HSE06 gives C on O's site next to Sn on Hf's site in monoclinic HfO2 (P21/c) (charge +1, spin 1/2, on the O site with 3 Hf at a mean 2.08 Å, about C1 symmetry, nucleus: Hf with 7 O at 2.04 to 2.25 Å, 3.07 Å from the atom with the most spin) (remark: this charge is never the stable one; the isotropic part lacks core polarization) a principal ¹⁷⁷Hf hyperfine value (smallest in size) of 18.4 MHz, a principal ¹⁷⁷Hf hyperfine value (middle in size) of 18.7 MHz and a principal ¹⁷⁷Hf hyperfine value (largest in size) of 23.2 MHz.